First-principles data

formula  system  theory  remark  Ea (from the adsorbed state) [eV]  energy of the activated complex with the isolated reactants taken as zero [eV]  activation barrier for the reverse reaction, starting from the adsorbed products [eV]  overall Ea (max. rise from any state to a later state, incl. desorption) [eV]
amorphous SiO2 with a surface OH density of 4.1 nm⁻²  reaction O-H* + Si3H8 → O-SiH2(SiH3)* + SiH4 (first ligand exchange), lateral cell size 1.45 nm²  HSE06-D3(BJ)//r2SCAN+rVV10 with a CCSD(T) cluster correction  r2SCAN+rVV10 missed its lab check on barriers; one patch of a glass that a learned potential made  2.10  1.27  2.78  2.10